compound, space group, theory, formation energy referenced to the P3m1 phases of SrBeAsH and SrBeSbH [meV/atom]
Sr3Be3Sb2AsH3, R3, HSE06 hybrid DFT, 6.834